Simulation summary

At the RPA@r2SCAN level, MgO4 (P2/m) (remark: doubtful: it includes the strain energy of another functional's geometry) shows a formation energy of -0.8 eV atom⁻¹. According to MACE-MPA-0 (machine-learned potential), NbRbK2O4 (I-4, no. 82) has a formation energy of -2.3 eV atom⁻¹. At the DFT (LDA) level, Cd3BeSe2Te2 (Cmm2, no. 35) shows a formation energy of -0.4 eV atom⁻¹. According to r2SCAN+D3(BJ), MgLiNaCl4 (P2/m, no. 10) has a formation energy of -2.2 eV atom⁻¹. At the PET-MAD-S 1.6 (machine-learned potential) level, NaLi3Be2S4 (Cm) shows a formation energy of -1.3 eV atom⁻¹. According to r2SCAN+D3(BJ), NbSc3O (Pm-3m, no. 221) has a formation energy of -1.2 eV atom⁻¹. According to DFT-HSE06, ordered Sn0.25Ge0.125Si0.625 (P3m1, no. 156) has a formation energy of 0.1 eV atom⁻¹. According to DFT (LDA), ordered CdSe0.6Te0.4 (C2/m, no. 12) (remark: doubtful: it includes the strain energy of another functional's geometry) has a formation energy of -0.4 eV atom⁻¹. According to DFT (LDA), AlGaIn2Sb3As (P1, no. 1) (remark: doubtful: it includes the strain energy of another functional's geometry) has a formation energy of -0.1 eV atom⁻¹. According to DFT-PBEsol, TaCu2Al (P4/mmm) has a formation energy of -0.1 eV atom⁻¹. According to r2SCAN+SOC, Pd6ZrSc (P4/mmm, no. 123) has a formation energy of -0.9 eV atom⁻¹. At the MS1 level, NiAuSb (F-43m, no. 216) shows a formation energy of -0.2 eV atom⁻¹. At the DFT-r2SCAN level, Mg4CsPAs2 (P4/mmm, no. 123) shows a formation energy of -0.8 eV atom⁻¹. According to DFT-PBEsol, Al3B2As4Sb (R3m, no. 160) has a formation energy of 0.1 eV atom⁻¹. At the PET-OMat-S (machine-learned potential) level, SnCuYS3 (Ama2, no. 40) shows a formation energy of -1.1 eV atom⁻¹. At the DFT-HSE06 level, InSr3O (Pm-3m, no. 221) shows a formation energy of -1.3 eV atom⁻¹. According to DFT-r2SCAN, Ag3Ca2 (P-3m1, no. 164) has a formation energy of -0.1 eV atom⁻¹. According to DFT-r2SCAN, YRu2AsSi (I4mm) has a formation energy of -0.9 eV atom⁻¹. According to MS0, ordered Mo0.5W0.5O3 (P4/n, no. 85) has a formation energy of -2.1 eV atom⁻¹. At the DFT-r2SCAN level, CdK2SiSe4 (I-42m, no. 121) shows a formation energy of -0.9 eV atom⁻¹. According to DFT-PBEsol, BiAgSrBa (F-43m, no. 216) has a formation energy of -0.6 eV atom⁻¹. At the DFT-r2SCAN level, AgCdZr6 (Pm-3, no. 200) shows a formation energy of -0.1 eV atom⁻¹. According to DFT (LDA), BiAsSeTe2 (P2/m, no. 10) has a formation energy of -0.1 eV atom⁻¹. According to DFT-HSE06, Ga3YN4 (R3m, no. 160) has a formation energy of -0.6 eV atom⁻¹.